Computed values

iPrOH adsorbed on bare W(110), coverage 0.88 per nm², intact
functional: r2SCAN+rVV10
minimum O-W distance between adsorbate O and surface W: 2.17 Å
largest adsorption-induced change in C-O bond length: 0.038 Å
largest change in carbon-carbon bond length on adsorption: -0.010 Å